Cr3Mn3Te8 [R-3m, #166]
functional: r²SCAN
average DOS within approximately ±0.4 eV of the Fermi level: 0.221 states/eV per atom
spin polarization near E_F: 99.74 %
maximum site-projected spin moment: 4.423 μB

RhNiAl2 [P4/mmm]
functional: WC
average DOS within approximately ±0.4 eV of the Fermi level: 0.464 states/eV per atom

BaPdNiZn [R3m, #160], Ca-on-Ba substitution, sublattice concentration 1/8
functional: GGA-PBEsol
average DOS within approximately ±0.4 eV of the Fermi level: 0.545 states/eV per atom

Pt2CuAl [P4/mmm]
functional: GGA-PBEsol
average DOS within approximately ±0.4 eV of the Fermi level: 0.210 states/eV per atom

NaPoSeS [F222, #22]
functional: TM
average DOS within approximately ±0.4 eV of the Fermi level: 0.233 states/eV per atom

ZrNiCuSi2 [I-4m2, #119], Y-on-Zr substitution, sublattice concentration 1/5
functional: OFR2
average DOS within approximately ±0.4 eV of the Fermi level: 0.327 states/eV per atom

IrGa4Al [I4/mcm, #140], Ag-on-Ir substitution, 25% Ag substitution
functional: TASK
remark: doubtful: the k-mesh, or the interpolation on it, may be too coarse
average DOS within approximately ±0.4 eV of the Fermi level: 0.304 states/eV per atom

Mg7Ga4 [P-6m2, #187], Si-on-Ga substitution (11-fold site), sublattice concentration 1/12
functional: TM
average DOS within approximately ±0.4 eV of the Fermi level: 0.313 states/eV per atom

Zr3RuRh2 [P4/mmm, #123], Pd-on-Ru substitution, sublattice concentration 1/4
functional: GGA-PBEsol
average DOS within approximately ±0.4 eV of the Fermi level: 0.847 states/eV per atom

Ti2Ru [Cmcm, #63], neutral Ti antisite on the Ru site, periodic cell with 36 atoms
functional: HSE
average DOS within approximately ±0.4 eV of the Fermi level: 0.563 states/eV per atom

L10 CoPt [P4/mmm, #123], Sb-on-Co substitution, sublattice concentration 1/16
functional: N12
average DOS within approximately ±0.4 eV of the Fermi level: 1.210 states/eV per atom
spin polarization near E_F: -61.16 %
maximum site-projected spin moment: 1.803 μB

YPt4Ga2Al [R-3m, #166], In-on-Al substitution, sublattice concentration 1/4
functional: LDA
average DOS within approximately ±0.4 eV of the Fermi level: 0.307 states/eV per atom

Ti2InN [P63/mmc]
functional: BEEF-vdW
average DOS within approximately ±0.4 eV of the Fermi level: 0.545 states/eV per atom

YPt6Ga [P4/mmm, #123]
functional: r²SCAN+SOC
average DOS within approximately ±0.4 eV of the Fermi level: 0.589 states/eV per atom

HfNbMo2N4 [P3m1], W substituting for Nb, 1 in 4
functional: SOGGA
average DOS within approximately ±0.4 eV of the Fermi level: 0.484 states/eV per atom

CaIrAlGa5 [P4mm, #99]
functional: GGA-PBEsol
average DOS within approximately ±0.4 eV of the Fermi level: 0.344 states/eV per atom
mixing energy relative to CaIrGa6 and CaIrAl6 in the P4/mmm structure: 49.24 meV/atom

ZnGeH6 [R-3], Cu substituting for Zn, 1 in 4
functional: PBEsol+SOC
average DOS within approximately ±0.4 eV of the Fermi level: 0.093 states/eV per atom

YAu2Ga2 [Cmme]
functional: BEEF-vdW
average DOS within approximately ±0.4 eV of the Fermi level: 0.444 states/eV per atom

Hf2Nb2CN2 [Imm2, #44], neutral Nb vacancy (5-fold site), periodic cell with 35 atoms
functional: BEEF-vdW
average DOS within approximately ±0.4 eV of the Fermi level: 0.473 states/eV per atom

Ba2RuRhGe2 [P-4m2, #115], neutral Rh antisite on the Ru site, periodic cell with 24 atoms
functional: rev-vdW-DF2
average DOS within approximately ±0.4 eV of the Fermi level: 0.573 states/eV per atom

CaLaAuZn [F-43m, #216]
functional: HSE
average DOS within approximately ±0.4 eV of the Fermi level: 0.570 states/eV per atom

TaRu2Rh [P4/mmm], neutral Ru-on-Rh antisite, 32-atom cell
functional: HSE
average DOS within approximately ±0.4 eV of the Fermi level: 0.755 states/eV per atom

SrAu2P [I-4m2]
functional: LDA
average DOS within approximately ±0.4 eV of the Fermi level: 0.407 states/eV per atom

Fe3Ga2 [R-3m, #166], Ge-on-Ga substitution, sublattice concentration 1/14
functional: r²SCAN
average DOS within approximately ±0.4 eV of the Fermi level: 0.485 states/eV per atom
spin polarization near E_F: -41.95 %
total spin magnetic moment of the cell: 52.28 μB
maximum site-projected spin moment: 2.714 μB